formula  symmetry  system  functional  remark  result
CdPb3S4  #166  under biaxial strain of +3% in the (0001) plane  PBE  -  directional harmonic mean hole mass ⟨1/mh*⟩⁻¹ 0.328 m0; elastic strain energy 11.35 meV per atom; average in-plane normal stress (+ tensile, − compressive) 2.388 GPa
Ga3InSe3S  #156  at a pressure of 1.5 GPa  r2SCAN+D3(BJ)  -  directional harmonic mean hole mass ⟨1/mh*⟩⁻¹ 0.282 m0
SnZnO2  #99  -  PBE+D3(BJ)  doubtful  directional harmonic mean hole mass ⟨1/mh*⟩⁻¹ 0.999 m0
SnSiC2  P63mc  -  LDA  -  directional harmonic mean hole mass ⟨1/mh*⟩⁻¹ 0.483 m0
CaSrAsI  #25  -  r2SCAN+D3(BJ)-ATM  -  directional harmonic mean hole mass ⟨1/mh*⟩⁻¹ 0.896 m0
NbTaO5  #11  under biaxial strain of -1.5% in the (001) plane  PBE  doubtful  directional harmonic mean hole mass ⟨1/mh*⟩⁻¹ 2.109 m0
HfSiO4  #164  at a pressure of 0.5 GPa  PBE  -  directional harmonic mean hole mass ⟨1/mh*⟩⁻¹ 1.374 m0
MgZnSi2O6  Cm  on the lattice of MgZnGe2O6  rSCAN  doubtful  directional harmonic mean hole mass ⟨1/mh*⟩⁻¹ 6.804 m0
SnZrBa2O6  #225  -  mBJ  doubtful  directional harmonic mean hole mass ⟨1/mh*⟩⁻¹ 1.441 m0
Mo2W2Te5SSe2  #8  +2.4% biaxial (100) strain at constant perpendicular cell length  rVV10  -  directional harmonic mean hole mass ⟨1/mh*⟩⁻¹ 1.158 m0; elastic strain energy 13.96 meV per atom; average in-plane normal stress (+ tensile, − compressive) 3.660 GPa
GeBi3SbTe7  #156  -1.2% uniaxial deformation along [11-20]  rev-vdW-DF2  -  directional harmonic mean hole mass ⟨1/mh*⟩⁻¹ 0.072 m0; elastic strain energy 0.793 meV per atom; σ_uniaxial (tensile > 0) -0.630 GPa
Ti2AgLaO6  #123  under biaxial strain of +3.6% in the (001) plane  PBEsol  doubtful  directional harmonic mean hole mass ⟨1/mh*⟩⁻¹ 1.926 m0
ZrSiC2  P3m1  P3m1 order with 38% unlike pairs  rSCAN  -  directional harmonic mean hole mass ⟨1/mh*⟩⁻¹ 0.298 m0
Ti4N4SO  #8  -  PBEsol  doubtful  directional harmonic mean hole mass ⟨1/mh*⟩⁻¹ 3.285 m0
TiCa6O8  #225  -  PBEsol  -  directional harmonic mean hole mass ⟨1/mh*⟩⁻¹ 1.191 m0
ordered In0.75Ga0.25S  -  2D sheet, biaxial strain ε∥ = +0.5%  PBE  -  directional harmonic mean hole mass ⟨1/mh*⟩⁻¹ 6.286 m0
ordered GaSe0.5S0.5  #187  under biaxial strain of -2.4% in the (0001) plane  LDA  -  directional harmonic mean hole mass ⟨1/mh*⟩⁻¹ 0.333 m0; elastic strain energy 12.02 meV per atom; average in-plane normal stress (+ tensile, − compressive) -3.570 GPa
hexagonal K3Sb  -  -  vdW-DF2  doubtful: the gap is so narrow that the bands may be inverted  directional harmonic mean hole mass ⟨1/mh*⟩⁻¹ 1.363 m0
Sr2AlNbO6  P4/mmm  -3% biaxial strain in the (100) plane  PW91  doubtful  directional harmonic mean hole mass ⟨1/mh*⟩⁻¹ 1.241 m0
WSnO5  #6  +1.5% biaxial (001) strain at constant perpendicular cell length  PBEsol  doubtful  directional harmonic mean hole mass ⟨1/mh*⟩⁻¹ 2.117 m0; elastic strain energy 7.203 meV per atom
ordered Ge0.5Sn0.5O2  #186  lattice fixed to that of GeTiO4  PBEsol  doubtful  directional harmonic mean hole mass ⟨1/mh*⟩⁻¹ 2.887 m0
ordered Mg0.375Zn0.625S  #6  -  PBE  -  directional harmonic mean hole mass ⟨1/mh*⟩⁻¹ 0.525 m0
AlBiO3  #160  +1.5% biaxial (0001) strain at constant perpendicular cell length  PBEsol  -  directional harmonic mean hole mass ⟨1/mh*⟩⁻¹ 1.367 m0; elastic strain energy 5.319 meV per atom; average in-plane normal stress (+ tensile, − compressive) 5.419 GPa
NaO  #71  -3.6% biaxial (010) strain at constant perpendicular cell length  PBEsol  -  directional harmonic mean hole mass ⟨1/mh*⟩⁻¹ 2.619 m0